WTe2, two-dimensional crystal, both in-plane lattice constants changed by -0.5% | PBEsol | IP 4.74 eV
cubic perovskite CsCdF3 in Pm-3m, cubic, (111) plane strained biaxially by +3% | PBEsol | effective mass of electrons 0.40 m_0